Simulation summary

1. SiH2CH3 adsorbed on Si-terminated NiSi2(111) precovered with 5.2 CH3 per nm², 1.15 nm² cell: RPBE//rev-vdW-DF2 (remark: the same calculation in rev-vdW-DF2 missed its lab check on clean surfaces) formation energy (against CH4(g), SiH4(g) and H2(g)) 0.69 eV, change in adsorption energy from the clean surface (positive if weaker) 0.62 eV